{"formula": "In3Al3Sb3PAs2", "sg": "Cm", "xc": "MACE-MPA-0+D3(BJ) (machine-learned potential)", "bulk modulus K [GPa]": 59}
{"formula": "rhombohedral BaTiO3", "case": "N at the O position, x_N = 16.7%", "lab value": "undoped BaTiO3 (P4mm): band gap 3.1 eV (single crystal)", "xc": "PBE+U", "calculated width of the largest electronic gap close to E_F [eV]": 1.040, "calculated HOMO-LUMO gap [eV]": 0.000}
{"formula": "BiSb3Se3Te3", "sg": "Cm", "xc": "r2SCAN+D3(BJ)", "calculated width of the largest electronic gap close to E_F [eV]": 0.313, "calculated HOMO-LUMO gap [eV]": 0.313}
{"formula": "Hf2Zr2C3N", "sg": "R3m", "case": "neutral C-on-N antisite, 32-atom simulation cell, with respect to the elemental phases", "xc": "PBE", "formation energy E_f [eV]": 1.75}
{"formula": "TaVN2", "sg": "Imm2", "case": "(100) surface, 7.1 Å film", "xc": "PBEsol", "work function φ [eV]": 4.32}
{"formula": "wurtzite InN", "sg": "P63mc", "case": "(10-10) surface, 12.3 Å film", "xc": "PBEsol", "mean NN distance [angstrom]": 2.110, "height difference between the highest and lowest nuclei in the film [angstrom]": 10.25, "shortest interatomic contact [angstrom]": 2.040}
{"formula": "GeSe2", "sg": "I-42d", "case": "(110) facet, 15.0-Å-thick slab", "xc": "PET-MAD-S 1.6 (machine-learned potential)", "surface formation energy [J/m2]": 0.48}
{"formula": "KNa4CuSb2", "sg": "R-3m", "xc": "r2SCAN", "calculated width of the largest electronic gap close to E_F [eV]": 0.956, "calculated HOMO-LUMO gap [eV]": 0.956}